Hg3Be5S7Se (space group No. 156), +2.4% biaxial strain in the (10-10) plane
functional: HSE06
theoretical Eg^dir: 1.040 eV
elastic strain energy: 10.38 meV atom⁻¹
mean in-plane normal stress in the tension-positive convention: 3.634 GPa

Ni9AlSn2 (space group No. 123)
functional: r²SCAN
remark: doubtful: it includes the strain energy of another functional's geometry
enthalpy of formation: -0.2 eV atom⁻¹

CaFeOS (space group No. 4), on the lattice of CaFeOSe
functional: PBEsol
net spin moment: 0.0 Bohr magnetons per atom

Y2AsP (space group No. 123)
functional: LDA
mean density of states in a window of roughly ±0.2 eV centred on EF: 0.098 states/eV per atom

SrPd2ZnAl (space group No. 119)
functional: PBEsol
enthalpy of formation: -0.6 eV atom⁻¹

ZrHfS3Se (space group Cm)
functional: SCAN+rVV10
remark: doubtful: it includes the strain energy of another functional's geometry
enthalpy of formation: -1.8 eV atom⁻¹

divanadium nitride (space group No. 136)
functional: RPA@r²SCAN
enthalpy of formation: -0.9 eV atom⁻¹
experimental value: V2N (P-31m): formation enthalpy = -0.9138 eV/atom (298 K)

Al3PAsSb (space group No. 156)
functional: OFR2
hole effective mass mh* harmonically averaged over directions: 0.296 m0

LuInH4F2 (space group No. 139)
functional: r²SCAN
theoretical Eg^dir: 3.733 eV

MgCd5O6 (space group No. 157)
functional: PBEsol
atomic volume: 15 Å³/atom

In5N2PAs2 (space group No. 44)
functional: PBEsol
theoretical band gap: 0.0 eV

GeSeTe (space group Immm), at 3 GPa
functional: LDA
atomic volume: 27 Å³/atom

GeI3 (space group No. 148), +1.5% biaxial strain in the (10-10) plane
functional: PET-OMAD-S+D3(BJ) (machine-learned potential)
atomic volume: 38 Å³/atom

pyrite iridium(IV) oxide, -1.5% biaxial strain in the (001) plane
functional: r²SCAN
volumetric mass density: 12.84 g cm⁻³
average nearest-neighbor distance ⟨dNN⟩: 1.991 angstrom
shortest Ir nearest-neighbour distance: 1.991 angstrom
longest Ir–X distance (X = first-shell neighbor): 2.003 angstrom
perpendicular strain ε⊥ along the (001) normal: 1.475 %
experimental value: unstrained IrO2 (tetragonal, P42/mnm): density = 11.7 g/cm³ (298 K)

KLaZr2O6 (space group No. 38)
functional: MACE-MPA-0 (machine-learned potential)
remark: without LO-TO splitting
highest-frequency Γ mode without LO–TO splitting: 753 cm⁻¹

C8H6Te2 (space group No. 14)
functional: r²SCAN
remark: doubtful
hole effective mass mh* harmonically averaged over directions: 2.305 m0